First-principles data

Calculations on Co2Pd4As3 [Amm2] with r²SCAN yield an average Bader volume per Co atom of 10.9 Å3, an average Bader volume per Pd atom of 15.3 Å3 and an average Bader volume per As atom of 14.6 Å3. With r²SCAN+U, we obtain for NaHgNpBr6 [P312] an average Bader volume per Na atom of 9.4 Å3, an average Bader volume per Hg atom of 21.9 Å3, an average Bader volume per Np atom of 22.3 Å3 and an average Bader volume per Br atom of 38.8 Å3. With r²SCAN+U, we obtain for Fe2Ti3V(PO4)6 [P1] an average Bader volume per Fe atom of 11.2 Å3, an average Bader volume per Ti atom of 7.2 Å3, an average Bader volume per V atom of 7.8 Å3, an average Bader volume per P atom of 2.8 Å3 and an average Bader volume per O atom of 15.3 Å3. Calculations on Sc5CoIr4 [P4/mmm] with r²SCAN yield an average Bader volume per Sc atom of 9.7 Å3, an average Bader volume per Co atom of 19.8 Å3 and an average Bader volume per Ir atom of 23.9 Å3. With r²SCAN+rVV10, we obtain for Ba3PuSe7 [Imm2] an average Bader volume per Ba atom of 27.1 Å3, an average Bader volume per Pu atom of 19.5 Å3 and an average Bader volume per Se atom of 33.6 Å3. With r²SCAN+rVV10, we obtain for NH4NiWSe4 [P1] an average Bader volume per N atom of 15.5 Å3, an average Bader volume per H atom of 3.3 Å3, an average Bader volume per Ni atom of 13.6 Å3, an average Bader volume per W atom of 16.6 Å3 and an average Bader volume per Se atom of 32.3 Å3. With r²SCAN, we obtain for Ca2ZnSnO5 [Cmc21] an average Bader volume per Ca atom of 11.8 Å3, an average Bader volume per Zn atom of 10.3 Å3, an average Bader volume per Sn atom of 10.3 Å3 and an average Bader volume per O atom of 13.9 Å3. With r²SCAN+rVV10, we obtain for ZnTe [Cmcm] an average Bader volume per Zn atom of 15.1 Å3 and an average Bader volume per Te atom of 33.5 Å3. With r²SCAN, we obtain for Y2CuAl [Fm-3m] an average Bader volume per Y atom of 17.3 Å3, an average Bader volume per Cu atom of 24.8 Å3 and an average Bader volume per Al atom of 31.3 Å3. Calculations on β-FeSi2 with r²SCAN yield an average Bader volume per Fe atom of 12.0 Å3 and an average Bader volume per Si atom of 12.3 Å3. With r²SCAN+rVV10, we obtain for C13H9CuN3O3S2 [P-1] an average Bader volume per Cu atom of 11.1 Å3, an average Bader volume per C atom of 10.1 Å3, an average Bader volume per O atom of 17.7 Å3, an average Bader volume per N atom of 13.6 Å3, an average Bader volume per H atom of 6.0 Å3 and an average Bader volume per S atom of 17.1 Å3. With r²SCAN, we obtain for LaIrGa6 [P4/mmm] an average Bader volume per La atom of 23.0 Å3, an average Bader volume per Ir atom of 23.2 Å3 and an average Bader volume per Ga atom of 17.5 Å3. With r²SCAN+rVV10, we obtain for LuScO2I2 [C2/m] an average Bader volume per Lu atom of 13.1 Å3, an average Bader volume per Sc atom of 9.7 Å3, an average Bader volume per O atom of 13.1 Å3 and an average Bader volume per I atom of 45.6 Å3. Calculations on RbAgLaBr5 [C2/c] with r²SCAN+rVV10 yield an average Bader volume per Rb atom of 30.0 Å3, an average Bader volume per Ag atom of 25.0 Å3, an average Bader volume per La atom of 21.8 Å3 and an average Bader volume per Br atom of 42.2 Å3. Calculations on Sr2PdGa3Ge4 [P-4m2] with r²SCAN yield an average Bader volume per Sr atom of 19.2 Å3, an average Bader volume per Pd atom of 22.4 Å3, an average Bader volume per Ga atom of 18.9 Å3 and an average Bader volume per Ge atom of 23.1 Å3. Calculations on Rb2CeNdSe4 [P2/m] with r²SCAN+rVV10 yield an average Bader volume per Rb atom of 28.8 Å3, an average Bader volume per Ce atom of 21.6 Å3, an average Bader volume per Nd atom of 20.3 Å3 and an average Bader volume per Se atom of 40.2 Å3. Calculations on RbPuO3(SeO3) [P1] with r²SCAN+U yield an average Bader volume per Rb atom of 28.4 Å3, an average Bader volume per Pu atom of 14.3 Å3, an average Bader volume per Se atom of 15.5 Å3 and an average Bader volume per O atom of 18.2 Å3. With r²SCAN+rVV10, we obtain for SeS [C2] an average Bader volume per Se atom of 28.7 Å3 and an average Bader volume per S atom of 25.6 Å3. Calculations on LaWMoSi2C [Pmmm] with r²SCAN yield an average Bader volume per La atom of 20.1 Å3, an average Bader volume per W atom of 15.8 Å3, an average Bader volume per Mo atom of 14.9 Å3, an average Bader volume per Si atom of 18.2 Å3 and an average Bader volume per C atom of 11.0 Å3. With r²SCAN, we obtain for Mn2Ga2Si [P-3m1] an average Bader volume per Mn atom of 11.8 Å3, an average Bader volume per Ga atom of 16.2 Å3 and an average Bader volume per Si atom of 16.1 Å3. With r²SCAN, we obtain for CsRe(CN)3 [Fm-3m] an average Bader volume per Cs atom of 39.7 Å3, an average Bader volume per Re atom of 12.6 Å3, an average Bader volume per C atom of 11.8 Å3 and an average Bader volume per N atom of 18.0 Å3. Calculations on Hf3Zr3Sn2 [Pmmm] with r²SCAN yield an average Bader volume per Hf atom of 20.1 Å3, an average Bader volume per Zr atom of 18.8 Å3 and an average Bader volume per Sn atom of 29.4 Å3. Calculations on AlVO4 [C2/m] with r²SCAN yield an average Bader volume per Al atom of 3.1 Å3, an average Bader volume per V atom of 6.6 Å3 and an average Bader volume per O atom of 13.4 Å3. Calculations on RbLuSe2 [R-3m] with r²SCAN+rVV10 yield an average Bader volume per Rb atom of 27.6 Å3, an average Bader volume per Lu atom of 14.7 Å3 and an average Bader volume per Se atom of 36.6 Å3.